DFT results

HSE06 run on zinc-blende GaP [F-43m], Hf on Ga's site, charge +1 (remark: from a small supercell, whose images affect the defect strongly) finished: Hf–P distance to the 4 nearest P neighbors = 2.49 Å, spring constant along the Hf–P axis for each of the 4 nearest P atoms = 9.8 eV/Å²